* an O vacancy near the interface of nitrided SiO2 on Si0.75Ge0.25(110) strained to Si, 0.6 Å into the amorphous SiO2 from interface 1, at a site bonded to 2 Si: r²SCAN (remark: one site in one model; shallow levels aren't counted) sole stable charge state within the Si0.75Ge0.25 band gap 0.00 e